First-principles data

Compound, Symmetry, System, Theory, Remark, Result
nickel, "Fm-3m, #225", "[011]-oriented step edge on the (100) face, non-reconstructed (3 -1 1) vicinal slab, 1 ML step height, 3.7 Å terrace width", PBEsol, the same calculation in r2SCAN+rVV10 missed its lab check, formation energy per step-edge period 217 meV; E_step per unit length 88.6 meV/Å
TiN, Fm-3m, "open step along [11-2] on the N-ended (111) surface, unreconstructed, one layer high, from the vicinal (243) surface with terraces 8.9 Å wide, lowest-energy edge termination in PBEsol at midway chemical potentials, whose least coordinated atom is N with 3 neighbours, with 1 fewer N atom per period than the crystal and its terraces would have", LDA on rescaled PBEsol geometries, the same calculation in r2SCAN+rVV10 missed its lab check; the unreconstructed terrace may be unstable against steps, step formation energy per period at chemical potentials midway between the elemental limits -1804 meV; step formation energy β per unit length (chemical potentials halfway between the elemental limits) -352.3 meV/Å; step energy per repeat unit under Ti-rich conditions (Δμ_Ti = 0 relative to elemental Ti) -3982 meV; step energy per repeat unit under N-rich conditions (Δμ_N = 0 relative to elemental N) 374 meV